DFT results

| crystal | symmetry | system | functional | remark | result |
|---|---|---|---|---|---|
| Al3Cr | I4/mmm | - | HSE06 | - | magnetic moment 0.00 μB per atom |
| ordered Sn0.125Ge0.125Si0.75 | Pm | +1.5% shear strain between [100] and [001] | CHGNet 0.3.0 (machine-learned potential) | without LO-TO splitting | highest-frequency Γ mode without LO–TO splitting 380 cm-1 |
| AlGaInAs3 | P63mc | - | RS-DDH | - | calculated energy gap 0.77 eV |
| Be6S5O | P31m | +1.6% biaxial strain in the (0001) plane | PET-MAD-S 1.6 (machine-learned potential) | - | E_strain 5.379 meV per atom; mean in-plane stress σ∥ (positive = tensile) 4.010 GPa |